We ran transition-state theory on RPBE with r²SCAN+rVV10's prefactor on an isolated Hf adatom at a close-packed step edge of Mo(110) (remark: the same calculation in r2SCAN+rVV10 missed its lab check on barriers) and found that its rate per path of descending the step by a hop (25 °C) is 1.3e-11 s⁻¹, its rate per path of descending the step by a hop (100 °C) is 5.9e-07 s⁻¹, its rate per path of descending the step by a hop (250 °C) is 0.12 s⁻¹ and its rate per path of descending the step by a hop (400 °C) is 100 s⁻¹.
When an isolated Mn adatom at a close-packed step edge of Al(100) is calculated with transition-state theory on r²SCAN+rVV10 (remark: this method missed its lab check on barriers; the adatom is metastable, as it's lower once it enters or rearranges the surface), the rate per path of descending the step by a hop (25 °C) is 0.00034 s⁻¹, the rate per path of descending the step by a hop (100 °C) is 0.62 s⁻¹, the rate per path of descending the step by a hop (250 °C) is 3300 s⁻¹ and the rate per path of descending the step by a hop (400 °C) is 380000 s⁻¹.